SrCaAu$_2$Sb$_2$ in #164 / r²SCAN+rVV10 / ΔH$_f$: -0.95 eV atom⁻¹
cubic Cu$_3$B$_7$O$_{13}$Br / r2SCAN / ΔH$_f$: -2.08 eV atom⁻¹
La$_{12}$Co$_5$In in #71 / r2SCAN / ΔH$_f$: -0.10 eV atom⁻¹
Y$_6$Sn$_2$BiSe$_3$ in #12 / r²SCAN+rVV10 / ΔH$_f$: -1.51 eV atom⁻¹
TiSiSb in #129 / r2SCAN / ΔH$_f$: -0.48 eV atom⁻¹
AgF in Cmcm / r2SCAN / ΔH$_f$: -1.15 eV atom⁻¹; vs measured: AgF (rock salt (B1), Fm-3m): formation enthalpy -204.6 kJ/mol, or -1.06 eV/atom (298.15 K)
Sc$_2$Pt$_2$Zn in #71 / r2SCAN / ΔH$_f$: -1.09 eV atom⁻¹
Ti$_3$C$_2$S in #194 / r2SCAN / ΔH$_f$: -1.28 eV atom⁻¹
Ag$_6$InGa$_{12}$ in #166 / r2SCAN / ΔH$_f$: 0.07 eV atom⁻¹
Ti$_4$CuO$_2$ in #63 / r2SCAN / ΔH$_f$: -1.66 eV atom⁻¹
La$_6$CBi$_2$N in #225 / r²SCAN+rVV10 / ΔH$_f$: -0.92 eV atom⁻¹
Cs$_3$Fe$_2$I$_8$ in #12 / r²SCAN+U+rVV10 / ΔH$_f$: -1.01 eV atom⁻¹
Sc$_3$Cu$_2$Au in #164 / r2SCAN / ΔH$_f$: -0.47 eV atom⁻¹
Sr$_2$Zn$_2$Ge in #12 / r2SCAN / ΔH$_f$: -0.43 eV atom⁻¹
Cs$_2$RuO$_2$F$_4$ in #12 / r2SCAN / ΔH$_f$: -2.17 eV atom⁻¹
RbPu$_2$Cl$_5$ in #140 / r²SCAN+U / ΔH$_f$: -2.31 eV atom⁻¹
C$_{16}$H$_{15}$N$_3$OS in #2 / r²SCAN+rVV10 / ΔH$_f$: -0.05 eV atom⁻¹
Mn(PO$_4$)(OH) in #2 / r²SCAN+U / ΔH$_f$: -1.97 eV atom⁻¹
Ba$_6$Sb$_2$PBr$_3$ in #12 / r²SCAN+rVV10 / ΔH$_f$: -1.80 eV atom⁻¹
Ge(NH$_3$)$_2$F$_4$ in #14 / r²SCAN+rVV10 / ΔH$_f$: -1.41 eV atom⁻¹
HoPSe$_2$S$_2$ in #2 / r²SCAN+rVV10 / ΔH$_f$: -1.10 eV atom⁻¹
C$_{16}$H$_8$F$_4$I$_2$N$_2$S in #15 / r²SCAN+rVV10 / ΔH$_f$: -0.16 eV atom⁻¹
MgFe2P2 in I4/mmm / r2SCAN / ΔH$_f$: -0.45 eV atom⁻¹
Li3CdF6 in R3 / r2SCAN / ΔH$_f$: -2.57 eV atom⁻¹
CrZn$_7$ in #225 / r2SCAN / ΔH$_f$: 0.00 eV atom⁻¹
La$_5$Co$_2$Cu$_2$ in #46 / r2SCAN / ΔH$_f$: 0.01 eV atom⁻¹
Mn$_2$V$_3$O$_8$ in #12 / r²SCAN+U / ΔH$_f$: -2.35 eV atom⁻¹
Ca$_2$Au$_3$Al$_2$ in #63 / r2SCAN / ΔH$_f$: -0.75 eV atom⁻¹
Sc4Mg3Al in P4/mmm / r2SCAN / ΔH$_f$: -0.15 eV atom⁻¹
PbCd$_2$F$_8$ in #121 / r2SCAN / ΔH$_f$: -2.29 eV atom⁻¹
K$_3$BiO$_3$ in #217 / r2SCAN / ΔH$_f$: -1.52 eV atom⁻¹
Y2Zn16Si in R3m / r2SCAN / ΔH$_f$: -0.25 eV atom⁻¹